DFT results

Ag2SnSe2S in Cmc21 / r2SCAN+rVV10 / hole effective mass along the a axis: 1.2 m0 / c-axis hole effective mass: 1.2 m0 / effective mass of holes in the b direction: 2.3 m0
CsCm(SeO4)2 in P-3, #147 / r2SCAN / m* of holes parallel to the (001) plane: 12 m0
MgMn2(BO3)2 in R3 / r2SCAN+U / m* of holes parallel to the (001) plane: 6.1 m0 / c-axis hole effective mass: 4.5 m0
C6H5CuOS in P212121, #19 / r2SCAN+rVV10 / hole effective mass along the a axis: 0.46 m0 / effective mass of holes in the b direction: 2.2 m0 / c-axis hole effective mass: 24 m0
TlAc2OsO8 in P-1, #2 / r2SCAN / effective hole mass 4° away from the [1−10] direction: 4.0 m0 / effective hole mass 20° away from the [110] direction: 9.7 m0 / effective hole mass along a direction tilted 14° from the c axis: 14 m0
potassium pentazolate (KN5) in Pnma, #62 / r2SCAN / c-axis hole effective mass: 4.9 m0 / effective mass of holes in the b direction: 5.5 m0 / hole effective mass along the a axis: 9.4 m0
Na2Ga2SeS2 in C2/m, #12 / r2SCAN / m* of holes at 8° from the normal to (001): 0.32 m0 / effective mass of holes in the b direction: 2.4 m0 / m* of holes at 8° from the a-axis: 3.5 m0
Cd4ZnSe5 in R3m, #160 / r2SCAN+rVV10 / m* of holes parallel to the (001) plane: 0.62 m0 / c-axis hole effective mass: 2.8 m0
NaCuCdF6 in P-31c / r2SCAN / m* of holes parallel to the (001) plane: 20 m0 / c-axis hole effective mass: 38 m0
LaEuGe2O7 in C2, #5 / r2SCAN / hole effective mass mh* at 14° from the (100) normal: 13 m0 / effective mass of holes in the b direction: 16 m0 / effective hole mass along a direction tilted 14° from the c axis: 17 m0
NiGaF6 in R-3, #148 / r2SCAN+U / m* of holes parallel to the (001) plane: 6.5 m0 / c-axis hole effective mass: 3.9 m0
2H-NaTaS2 / r2SCAN / m* of holes parallel to the (001) plane: 0.78 m0 / c-axis hole effective mass: 0.44 m0
CsRb2GaO3 in C2/m, #12 / r2SCAN / effective hole mass 12° away from the [101] direction: 7.8 m0 / effective hole mass 16° away from the [10−1] direction: 12 m0 / effective mass of holes in the b direction: 22 m0
Sr(N3)Br in P21/m, #11 / r2SCAN / hole effective mass along the a axis: 1.1 m0 / effective mass of holes in the b direction: 1.5 m0 / hole effective mass perpendicular to the ab plane: 30 m0
C18H10F12I2N2 in P-1, #2 / r2SCAN+rVV10 / hole effective mass along the a axis: 7.7 m0
Cs3Rb2TlCl6 in C2/m, #12 / r2SCAN+rVV10 / effective mass of holes in the b direction: 2.4 m0 / c-axis hole effective mass: 2.5 m0
bismuth octaborate (Bi2B8O15) in P-1, #2 / r2SCAN / hole effective mass mh* at 3° from the (100) normal: 0.83 m0 / hole effective mass mh* at 2° from [010]: 5.3 m0
C12H12Cl2GaN in P21, #4 / r2SCAN+rVV10 / effective hole mass 12° away from the [101] direction: 21 m0
rubidium germyl (RbGeH3) in P21/m, #11 / r2SCAN / effective hole mass mh parallel to [10−1]: 0.66 m0 / effective hole mass 22° away from the [101] direction: 2.1 m0 / effective mass of holes in the b direction: 2.2 m0
PbHfF6 in Cmme, #67 / r2SCAN / effective mass of holes in the b direction: 0.69 m0 / c-axis hole effective mass: 0.78 m0 / hole effective mass along the a axis: 7.4 m0
Hg2PCl2 in C2/m, #12 / r2SCAN+rVV10 / m* of holes at 11° from the a-axis: 0.71 m0 / effective mass of holes in the b direction: 1.3 m0 / m* of holes at 11° from the normal to (001): 3.2 m0
Rb2NiFeS4 in Fddd / r2SCAN+rVV10 / hole effective mass along the a axis: 0.30 m0 / c-axis hole effective mass: 0.92 m0
Sr12Co10O27 in P1, #1 / r2SCAN+U / effective hole mass 23° away from the [1−11] direction: 15 m0 / effective hole mass along a direction tilted 13° from the c axis: 40 m0
SrMg2Hf2O7 in I4/mmm, #139 / r2SCAN / m* of holes parallel to the (001) plane: 1.2 m0
CsSrCrCl6 in P312, #149 / r2SCAN+U+rVV10 / m* of holes parallel to the (001) plane: 23 m0 / c-axis hole effective mass: 18 m0
C36H28CuN2O2 in P-1, #2 / r2SCAN+rVV10 / effective hole mass 6° away from the [1−10] direction: 5.4 m0 / effective hole mass 23° away from the [11−1] direction: 25 m0
LiGaH3 in P21/c, #14 / r2SCAN / effective hole mass 9° away from the [101] direction: 0.62 m0 / effective mass of holes in the b direction: 1.1 m0 / effective hole mass 17° away from the [10−1] direction: 4.0 m0
Tl2FeF5 in P4/mmm, #123 / r2SCAN+U / m* of holes parallel to the (001) plane: 2.2 m0 / c-axis hole effective mass: 0.52 m0
C9H7FO4 in P-1, #2 / r2SCAN+rVV10 / hole effective mass mh* at 3° from [010]: 3.9 m0 / m* of holes at 18° from the normal to (001): 35 m0
CdCl2·2H2O in C2/m, #12 / r2SCAN+rVV10 / effective hole mass 11° away from the [10−1] direction: 1.0 m0 / effective hole mass 24° away from the [101] direction: 1.6 m0 / effective mass of holes in the b direction: 35 m0
RbCuPuCl5 in C2/c, #15 / r2SCAN+rVV10 / effective hole mass mh along the reciprocal axis a*: 10 m0 / effective mass of holes in the b direction: 13 m0 / c-axis hole effective mass: 17 m0
FrCuPaSe3 in Cmcm, #63 / r2SCAN+rVV10 / hole effective mass along the a axis: 27 m0